Computed values

With r2SCAN+rVV10, we obtain for a C atom (bonded to 2 H, O and C; one of 4 alike) of gaseous tetraethoxotitanium (Ti(OEt)4) (isolated molecule) a length of the C–H bond of 1.10 Å, a length of the C–O bond of 1.40 Å and a C–C bond length of 1.52 Å.
With r2SCAN+rVV10, we obtain for a C atom (bonded to H, 2 C and Co; one of 4 alike) of intact adsorbed CoCp(CO)2 on clean Si(100)-p(2×2) with buckled dimers (adsorption density 0.85 nm⁻²) (remark: partly dissociated, with a bond stretched by over 18%) a length of the C–H bond of 1.08 Å, a lower end of the C–C bond-length range of 1.43 Å, a maximum C–C bond length of 1.53 Å, a length of the C–Co bond of 2.08 Å and a z coordinate relative to the highest non-hydrogen atom of the slab without adsorbate of 2.2 Å.